Computed values

Ru_W substitutional defect in amorphous W36Si14N50 (mean over sites) was studied in RPBE on r²SCAN geometries (remark: not checked against measurements; a learned potential made the glass; only 2 sites gave a value; sites were chosen for an easy hop of the host's atom), where its binding energy to a neighbouring W vacancy (positive if they attract) equals -0.13 eV. Within ωB97M-V//ωB97X-D3(BJ), gaseous RhCp(PH3) (name: (cyclopentadienyl)(phosphine)rhodium) (remark: a ground state's spin is unsure) is found to have a ground-state spin multiplicity of 3. InCp adsorbed on hydroxylated α-Al2O3(0001), with 15.3 bridging OH per nm² (coverage 0.73 per nm², intact) was studied in r²SCAN+rVV10, where its deformation energy of the surface equals 0.03 eV, its deformation energy of the adsorbate equals 0.05 eV, its interaction energy of the deformed adsorbate and surface equals -0.65 eV and its nonlocal dispersion term of the adsorption energy equals -0.33 eV. one Ne atom + pristine 1L-MoS2 (1H phase, no substrate) was studied in r²SCAN+rVV10, where its zero-point correction to the energy relative to the free gas (at the transition state for passing through) equals 0.064 eV. Within PBEsol + Boltzmann transport with a constant relaxation time, NaAlGe (space group No. 129) (r2SCAN structure) (remark: the same calculation in r2SCAN missed its lab check on Hall coefficients for a constant mean free path; so anisotropic that a polycrystal's value can lie far from the mean) is found to have an ordinary weak-field Hall coefficient at 295 K (negative if electron-like) (field along a) of 58.4 ×10⁻¹⁰ m³/C, an ordinary weak-field Hall coefficient at 295 K (negative if electron-like) (field along c) of -5.09 ×10⁻¹⁰ m³/C and an ordinary weak-field Hall coefficient at 295 K (negative if electron-like) (averaged over directions) of 37.2 ×10⁻¹⁰ m³/C. Within transition-state theory on optB88-vdW//r²SCAN+rVV10, (cyclopentadienyl)tris(dimethylamido)hafnium adsorbed on a full inhibitor layer of butyl(dimethylamino)dimethylsilane (bound by SiMe2(nBu)(NMe2) + H* → SiC6H15* + C2H7N; 2.5 per nm²), less one molecule per cell, on a-HfO2 with an OH site density of 6.7 sites/nm² (1.19 nm² cell) (remark: not checked against measurements; one patch of a glass that a learned potential made; with estimated vibrations) is found to have a Arrhenius activation energy of molecular desorption (250 °C) of 1.12 eV, a log10 of the rate constant of molecular desorption in s⁻¹ (150 °C) of 5.7, a log10 of the rate constant of molecular desorption in s⁻¹ (250 °C) of 8.3 and a log10 of the rate constant of molecular desorption in s⁻¹ (350 °C) of 10.0. the gas-phase reaction Bi(OtBu)3 + NH3 → Bi(NH2)(OtBu)2 + tBuOH was studied in r²SCAN-D4//PBE0-D3(BJ) (remark: not checked against measurements; the barrier from the reactants' complex may be much higher), where its activation enthalpy at 298 K (one step, from separated reactants) equals 51.0 kJ/mol. The reaction N-Ti(NMe2)3* + NH3 → N-Ti(NH2)(NMe2)2* + HNMe2 (co-reactant's ligand exchange; following N-H* + Ti(NMe2)4 → N-Ti(NMe2)3* + HNMe2; the grafted Ti is bonded to one NH of the surface) on β-Si3N4(0001) with 6.0 surface NH2 and 6.0 surface NH species per square nanometre (1.50 nm² cell) was studied in transition-state theory on RPBE//r²SCAN+rVV10 (remark: r2SCAN+rVV10 missed its lab check on barriers), where its log10 of the rate of crossing the barrier in s⁻¹ (from the gas at 1 Torr, per free site, 100 °C) equals -10.6, its log10 of the rate of crossing the barrier in s⁻¹ (from the gas at 1 Torr, per free site, 200 °C) equals -7.8, its log10 of the rate of crossing the barrier in s⁻¹ (from the gas at 1 Torr, per free site, 300 °C) equals -6.0 and its log10 of the rate of crossing the barrier in s⁻¹ (from the gas at 1 Torr, per free site, 400 °C) equals -4.7. the electron-induced breakup of a free CH2(SiCl3)2 molecule into structurally rearranged SiCl3CH2SiCl2⁺, a neutral chlorine atom and 2 outgoing electrons (parent molecule: bis(trichlorosilyl)methane) was studied in r²SCAN-D4//ωB97X-D3(BJ) (remark: not checked against measurements), where its thermochemical threshold energy at 0 K equals 11.41 eV. Within r2SCAN, the Σ31 (651)[-111] symmetric tilt grain boundary in bcc W (remark: not checked against measurements) is found to have a work of separation to the crystal's plain, relaxed faces of 5.07 J/m² and a work of cleaving the perfect crystal on the boundary's planes of 7.42 J/m². gaseous GeMe3(iPr) was studied in PBE0-D3(BJ), where its dipole moment equals 0.13 D, its HOMO energy equals -7.28 eV, its computed HOMO-LUMO gap equals 7.02 eV, its zero-point energy equals 533.5 kJ/mol, its standard entropy at 298 K equals 449 J/(mol K) and its harmonic wavenumber of the strongest infrared band equals 835 cm-1. Within r²SCAN+rVV10, the reaction Si-C + HF → Si-F + H-C of one molecule with one Si-C bond in hydrogenated amorphous silicon carbonitride (a-SiCN:H, 39 at.% H, Si36N22C28H54 cell) (at one 1.87 Å bond picked for a low transition state, with the attacked Si bonded to 4 C, and the leaving C to 1 H and 3 Si at angles of 85°, 104° and 123° to the bond, before the molecule comes) (remark: the glass is a bond-switching model) is found to have a Bader charge of the attacked Si of 2.68 e and a Bader charge of the leaving C of -2.07 e. the abstraction IrCl3(g) + SiH3(g) → IrCl2(g) + SiH3Cl(g) was studied in ωB97X-D3(BJ), where its Hirshfeld charge on the Ir in the first product equals 0.27 e, its Si-Cl distance (new bond in the second product) equals 2.05 Å, its Si-Cl Mayer bond order (new bond in the second product) equals 1.13 and its Hirshfeld charge on the Si in the second product equals 0.34 e. Mn on Mo's site in free-standing monolayer 2H-MoTe2 was studied in rev-vdW-DF2 (remark: its spin or shape changed in this method; such values missed their lab check), where its transition level above valence band (-1/-2) equals 1.65 eV, its transition level below conduction band (-1/-2) equals -0.54 eV and its transition level relative to the vacuum level (-1/-2) equals -3.43 eV. Within rev-vdW-DF2, the surface reaction BH2OC(CF3)(CHC(CF3)(O))(ads) → hfac(ads) + BH2(ads) on Rh(211) (hfac: hexafluoroacetylacetonate) is found to have a B-O distance in the transition state (breaking bond) of 2.06 Å, a magnitude of the transition state's imaginary frequency (rigid slab) of 57 cm-1, a net Bader charge on the adsorbate in the transition state of -0.76 e and a zero-point correction to the forward barrier of 0.00 eV. Within RPBE, zinc cluster containing 4 atoms, supported on ruthenium(0001) (lowest form found, unreacted with the surface) (remark: the same calculation in r2SCAN+rVV10 missed its lab check; a larger cell may hold a lower, longer shape) is found to have a binding energy per atom against isolated adatoms (positive if bound) of 0.01 eV, an energy to detach one atom as an isolated adatom of 0.04 eV, an energy per atom relative to the bulk metal of -0.50 eV, a binding energy per atom against free atoms (positive if bound) of 1.24 eV and an energy to split into adsorbed clusters of 2 and 2 atoms of 0.13 eV.